DFT results

[r2SCAN+rVV10] bare Ru(0001), butanoic acid adsorbed, 1.01 nm² cell: shortest distance from the molecule's O to the surface's Ru = 2.14 Å, elongation of the molecule's most stretched O-H bond on adsorption = 4 %, net Bader charge of the adsorbed molecule = -0.05 e